{"formula": "third intermediate in the aqueous cleavage of the Si-O bond of SiF3-OSi(OH)F2 (a cluster model of SiO2) by OH⁻", "case": "3 further explicit waters, etchant at 1 mol/L, associative path; at this point: adduct", "xc": "ωB97M-V/SMD//B3LYP-D4", "Si-O Wiberg bond order (bond to the leaving group)": 0.53, "intrinsic atomic orbital charge on the central Si [e]": 1.95, "intrinsic atomic orbital charge on the leaving O [e]": -1.04}
{"formula": "first intermediate in the aqueous cleavage of the Si-O bond of Si(OH)2F-OH by HF with H3O⁺", "case": "3 further explicit waters, etchant at 1 mol/L, its parts already together, associative path; at this point: adduct", "xc": "ωB97M-V/SMD//B3LYP-D4", "Si-O Wiberg bond order (bond to the leaving group)": 0.64, "intrinsic atomic orbital charge on the central Si [e]": 1.97, "intrinsic atomic orbital charge on the leaving O [e]": -0.85}
{"formula": "second intermediate in the aqueous cleavage of the Si-O bond of Si-OH at a corner of the cage Si4O6, whose other corners bear H (a cluster model of SiO2) by H3PO4", "case": "3 further explicit waters, etchant at 1 mol/L, associative path; at this point: adduct", "xc": "ωB97M-V/SMD//B3LYP-D4", "Si-O Wiberg bond order (bond to the leaving group)": 0.42, "intrinsic atomic orbital charge on the central Si [e]": 1.88, "intrinsic atomic orbital charge on the leaving O [e]": -0.69}
{"formula": "second activated complex formed as H3PO4 splits the silicon–oxygen bond of SiF3-OSiH3 (a cluster mimicking SiO2) in aqueous solution", "case": "3 further explicit waters, etchant at 1 mol/L, associative path; at this point: Si-O forms", "xc": "ωB97M-V/SMD//B3LYP-D4", "Si-O Wiberg bond order (bond to the leaving group)": 0.64, "intrinsic atomic orbital charge on the central Si [e]": 2.00, "intrinsic atomic orbital charge on the leaving O [e]": -1.00, "Si-O Wiberg bond order (forming bond)": 0.06}
{"formula": "third transition state in the aqueous cleavage of the Si-O bond of Si(OH)3-OB(OH)2 (a cluster model of borosilicate glass) by HF", "case": "3 further explicit waters, etchant at 1 mol/L, associative path; at this point: Si-O breaks", "xc": "ωB97M-V/SMD//B3LYP-D4", "Si-O Wiberg bond order (bond to the leaving group)": 0.22, "intrinsic atomic orbital charge on the central Si [e]": 1.97, "intrinsic atomic orbital charge on the leaving O [e]": -0.72}
{"formula": "first transition state in the aqueous cleavage of the Si-O bond of Si(OSiH3)2F-OSiH3 (a cluster model of SiO2) by two HF", "case": "3 further explicit waters, etchant at 1 mol/L, its parts already together, associative path; at this point: Si-F forms and H transfer", "xc": "ωB97M-V/SMD//B3LYP-D4", "Si-O Wiberg bond order (bond to the leaving group)": 0.73, "intrinsic atomic orbital charge on the central Si [e]": 1.95, "intrinsic atomic orbital charge on the leaving O [e]": -1.00, "Si-F Wiberg bond order (forming bond)": 0.19}
{"formula": "second transition state in the aqueous cleavage of the Si-O bond of SiH(OH)2-OSiH3 (a cluster model of hydrogen silsesquioxane) by water (helped by H3PO4)", "case": "3 further explicit waters, etchant at 1 mol/L, associative path; at this point: H transfer", "xc": "ωB97M-V/SMD//B3LYP-D4", "Si-O Wiberg bond order (bond to the leaving group)": 0.49, "intrinsic atomic orbital charge on the central Si [e]": 1.62, "intrinsic atomic orbital charge on the leaving O [e]": -1.00}
{"formula": "the first intermediate in the aqueous cleavage of the Si-O bond of Si(OH)3-OSiH3 (a cluster model of SiO2) by H3PO4", "case": "3 further explicit waters, etchant at 1 mol/L, associative path; at this point: adduct", "xc": "ωB97M-V/SMD//B3LYP-D4", "Si-O Wiberg bond order (bond to the leaving group)": 0.60, "intrinsic atomic orbital charge on the central Si [e]": 1.88, "intrinsic atomic orbital charge on the leaving O [e]": -1.04}
{"formula": "third intermediate in the aqueous cleavage of the Si-O bond of Si(OSiH3)F2-OSiH3 (a cluster model of SiO2) by NH3", "case": "3 further explicit waters, etchant at 1 mol/L, associative path; at this point: adduct", "xc": "ωB97M-V/SMD//B3LYP-D4", "Si-O Wiberg bond order (bond to the leaving group)": 0.37, "intrinsic atomic orbital charge on the central Si [e]": 1.90, "intrinsic atomic orbital charge on the leaving O [e]": -0.84, "Si-N Wiberg bond order (new bond)": 0.44}
{"formula": "first transition state (TS1) of Si–O bond cleavage by H2O, assisted by HF, in the SiF3-OSi(OH)3 cluster model of SiO2 in water", "case": "3 further explicit waters, etchant at 1 mol/L, associative path; at this point: Si-O forms and H transfer", "xc": "ωB97M-V/SMD//B3LYP-D4", "Si-O Wiberg bond order (bond to the leaving group)": 0.75, "intrinsic atomic orbital charge on the central Si [e]": 2.08, "intrinsic atomic orbital charge on the leaving O [e]": -1.02, "Si-O Wiberg bond order (forming bond)": 0.24}
{"formula": "first intermediate in the aqueous cleavage of the Si-O bond of SiF3-OSO2OH (a cluster model of SiO2 in sulfuric acid) by F⁻", "case": "3 further explicit waters, etchant at 1 mol/L, associative path; at this point: adduct", "xc": "ωB97M-V/SMD//B3LYP-D4", "Si-O Wiberg bond order (bond to the leaving group)": 0.63, "intrinsic atomic orbital charge on the central Si [e]": 2.05, "intrinsic atomic orbital charge on the leaving O [e]": -0.96}
{"formula": "second transition state in the aqueous cleavage of the Si-O bond of Si(OH)3-OAl(OH)3⁻ (a cluster model of a silicate of Al) by F⁻", "case": "3 further explicit waters, etchant at 1 mol/L, associative path; at this point: Si-O breaks and 2 H transfers", "xc": "ωB97M-V/SMD//B3LYP-D4", "remark": "continuum solvation is poor at so high a charge", "Si-O Wiberg bond order (bond to the leaving group)": 0.23, "intrinsic atomic orbital charge on the central Si [e]": 1.92, "intrinsic atomic orbital charge on the leaving O [e]": -0.95}
{"formula": "second transition state in the aqueous cleavage of the Si-O bond of Si(OH)3-OAl(OH)2(H2O) (a cluster model of a silicate of Al) by F⁻", "case": "3 further explicit waters, etchant at 1 mol/L, associative path; at this point: Si-O breaks", "xc": "ωB97M-V/SMD//B3LYP-D4", "Si-O Wiberg bond order (bond to the leaving group)": 0.22, "intrinsic atomic orbital charge on the central Si [e]": 1.94, "intrinsic atomic orbital charge on the leaving O [e]": -0.92}
{"formula": "first transition state in the aqueous cleavage of the Si-O bond of Si(OH)2-O in the ring Si(OH)2O(SiH2O) (a cluster model of strained SiO2) by H3PO4", "case": "3 further explicit waters, etchant at 1 mol/L, associative path; at this point: Si-O forms", "xc": "ωB97M-V/SMD//B3LYP-D4", "Si-O Wiberg bond order (bond to the leaving group)": 0.63, "intrinsic atomic orbital charge on the central Si [e]": 1.89, "intrinsic atomic orbital charge on the leaving O [e]": -1.01, "Si-O Wiberg bond order (forming bond)": 0.19}
{"formula": "the first transition state in the aqueous cleavage of the Si-O bond of Si(OH)-O at a corner of the cube Si8O12, whose other corners bear H (a cluster model of SiO2) by OH⁻", "case": "3 further explicit waters, etchant at 1 mol/L, associative path; at this point: Si-O forms and H transfer", "xc": "ωB97M-V/SMD//B3LYP-D4", "Si-O Wiberg bond order (bond to the leaving group)": 0.69, "intrinsic atomic orbital charge on the central Si [e]": 1.91, "intrinsic atomic orbital charge on the leaving O [e]": -1.00, "Si-O Wiberg bond order (forming bond)": 0.19}
{"formula": "the first transition state in the aqueous cleavage of the Si-O bond of Si(OH)2-O in the ring Si(OH)2O(Si(OH)2O) (a cluster model of strained SiO2) by water (helped by H3PO4)", "case": "3 further explicit waters, etchant at 1 mol/L, associative path; at this point: Si-O forms", "xc": "ωB97M-V/SMD//B3LYP-D4", "Si-O Wiberg bond order (bond to the leaving group)": 0.62, "intrinsic atomic orbital charge on the central Si [e]": 1.94, "intrinsic atomic orbital charge on the leaving O [e]": -1.02, "Si-O Wiberg bond order (forming bond)": 0.05}